Formula, System, Theory, Remark, Shortest bond length Zn-O [Å], Longest bond length Zn-O [Å], Bond length Zn-F (to the adsorbate) [Å]
adsorbate-free wurtzite-type ZnO(10-10), "surface Zn atom (bonded to 3 O, and to F of the adsorbate; level with the adsorbate-free surface's top heavy atom) beside intact adsorbed MoF6, coverage 0.75 per nm²", r²SCAN+rVV10, "at best metastable, as a reacted form is lower; a bond of the surface opens", 1.93, 1.99, 2.04